First-principles data

Compound, Case, Method, Remark, Reaction threshold energy from thermochemistry at 0 K [eV]
gas-phase dissociative electron attachment e⁻ + Ta(NtBu)F3 → Ta(NtBu)F2 + F⁻, -, r²SCAN-D4//ωB97X-D3(BJ), not checked against measurements, 3.24
Cl⁺ fragment ion production via e⁻ + AsHCl2 → AsHCl + Cl⁺ + 2e⁻ in the gas phase, -, B2GP-PLYP-D3(BJ)//ωB97X-D3(BJ), not checked against measurements, 15.99
dissociation of an isolated SbHF molecule into SbH and F⁻ upon capture of a free electron, -, ωB97M-V//ωB97X-D3(BJ), not checked against measurements, 0.87
gas-phase dissociative electron attachment e⁻ + AlCl(NHtBu) → AlCl + NHtBu⁻, -, CCSD(T)//ωB97X-D3(BJ), not checked against measurements, 1.42
gas-phase dissociative ionization e⁻ + Te(NMe2)(OH) → Te(OH)⁺ + NMe2 + 2 e⁻, -, ωB97M-V//ωB97X-D3(BJ), not checked against measurements, 10.55
gas-phase dissociative electron attachment e⁻ + Hf(NMe2)3(NEtMe) → Hf(NMe2)3⁻ + NEtMe, -, ωB97M-V//ωB97X-D3(BJ), not checked against measurements, 4.06
gas-phase EI fragmentation pathway PtBr2(CO)2 + e⁻ → [PtBr2(CO)]⁺ + CO + 2e⁻, -, B2GP-PLYP-D3(BJ)//ωB97X-D3(BJ), not checked against measurements, 11.13
gas-phase dissociative electron attachment e⁻ + GaMe2(Me-amd) → GaMe2⁻ + Me-amd, "Me-amd: N,N'-dimethylacetamidinato", B2GP-PLYP-D3(BJ)//ωB97X-D3(BJ), not checked against measurements, 3.42